{"compound": "elemental silicon", "system": "As_Si-P_Si complex", "method": "HSE06", "total spin moment for q = +2 [μB]": 0, "total spin moment for q = +1 [μB]": 1, "total spin moment for q = 0 [μB]": 0}
{"compound": "wurtzite GaN", "space_group": "P63mc", "system": "Si on Ga's site next to a vacancy of N", "method": "HSE06", "total spin moment for q = +2 [μB]": 0, "total spin moment for q = +1 [μB]": 1, "total spin moment for q = 0 [μB]": 0}
{"compound": "anatase TiO2", "space_group": "I41/amd", "system": "Mg on Ti's site next to N on O's site", "method": "HSE06", "total spin moment for q = +2 [μB]": 1, "total spin moment for q = 0 [μB]": 1, "total spin moment for q = -3 [μB]": 0}
{"compound": "aluminium arsenide", "system": "v_Al-v_As complex", "method": "HSE06", "total spin moment for q = +1 [μB]": 1, "total spin moment for q = 0 [μB]": 0, "total spin moment for q = -2 [μB]": 0}